First-principles data

When tetragonal Fe2CoCu intermetallic [#139] is calculated with BLYP (remark: doubtful: it includes the strain energy of another functional's geometry), the energy of formation is 0.12 eV/atom.

When Mg3ZnO4 [Cmmm] is calculated with rigid-ion Morse (force field), the energy relative to the P4/mmm structure is -0.55 meV/atom.